First-principles data

Compound & Symmetry & Method & Result \\
\hline
KLiCu2Se2 & P-3m1 & r²SCAN+SOC & valence spin splitting 0.00 meV; valence spin splitting coefficient α 0.00 eV Å; conduction spin splitting 0.00 meV; conduction spin splitting coefficient α 0.00 eV Å \\
GaIF & P-1 & r²SCAN+SOC & valence spin splitting 0.00 meV; valence spin splitting coefficient α 0.00 eV Å; conduction spin splitting 0.00 meV; conduction spin splitting coefficient α 0.00 eV Å \\
GeSr$_{2}$ & Fm-3m & r²SCAN+SOC & valence spin splitting 0.00 meV; valence spin splitting coefficient α 0.00 eV Å; conduction spin splitting 0.00 meV; conduction spin splitting coefficient α 0.00 eV Å \\
CsF$_{7}$Rb$_{2}$Ti & P4/mbm & r²SCAN+SOC & valence spin splitting 0.00 meV; valence spin splitting coefficient α 0.00 eV Å; conduction spin splitting 0.00 meV; conduction spin splitting coefficient α 0.00 eV Å \\
C$_{12}$H$_{9}$BrCl$_{3}$NO & P-1 & r²SCAN+SOC & valence spin splitting 0.00 meV; valence spin splitting coefficient α 0.00 eV Å; conduction spin splitting 0.00 meV; conduction spin splitting coefficient α 0.00 eV Å \\
Hf$_{2}$O$_{13}$Pb$_{4}$Sb$_{2}$ & Imm2 & r²SCAN+SOC & valence spin splitting 5 meV; valence spin splitting coefficient α 0.16 eV Å; conduction spin splitting 0.00 meV \\
CsF$_{2}$Tl & C2/m & r²SCAN+SOC & valence spin splitting 0.00 meV; valence spin splitting coefficient α 0.00 eV Å; conduction spin splitting 0.00 meV; conduction spin splitting coefficient α 0.00 eV Å \\
Li$_{2}$NbRu$_{2}$Si$_{2}$Ta & P-4m2 & r²SCAN+SOC & valence spin splitting 0.00 meV; conduction spin splitting 0.00 meV \\
AgSnSbSe3 & P21/m & r²SCAN+SOC & valence spin splitting 0.00 meV; valence spin splitting coefficient α 0.00 eV Å; conduction spin splitting 0.00 meV; conduction spin splitting coefficient α 0.00 eV Å \\
Ba$_{3}$Ga$_{2}$Te$_{6}$ & C2/c & r²SCAN+SOC & valence spin splitting 0.00 meV; valence spin splitting coefficient α 0.00 eV Å; conduction spin splitting 0.00 meV; conduction spin splitting coefficient α 0.00 eV Å \\
RbKMoSe4 & P21/m & r²SCAN+SOC & valence spin splitting 0.00 meV; valence spin splitting coefficient α 0.00 eV Å; conduction spin splitting 0.00 meV; conduction spin splitting coefficient α 0.00 eV Å \\
Ba(OH)Br·4H$_{2}$O & P-1 & r²SCAN+SOC & valence spin splitting 0.00 meV; valence spin splitting coefficient α 0.00 eV Å; conduction spin splitting 0.00 meV; conduction spin splitting coefficient α 0.00 eV Å \\